TASK on r²SCAN geometries predicts that SnO2 (P42/mnm) doped on the Sn site at an atomic ratio Mn/(Mn+Sn) of 4.17% (1.1×10²¹ cm⁻³) (periodic array of neutral dopants, at the undoped r2SCAN lattice, no spin-orbit coupling) (remark: not checked against measurements) has a computed mean energy of the majority-spin Mn d level in the gap (above the valence band edge) of 1.93 eV, a computed bottom of the majority-spin Mn d level in the gap (above the valence band edge) of 1.88 eV, a computed top of the majority-spin Mn d level in the gap (above the valence band edge) of 1.98 eV, a filling of the majority-spin Mn d level in the gap of 0.0 % and a share on Mn of the majority-spin Mn d level in the gap of 54 %.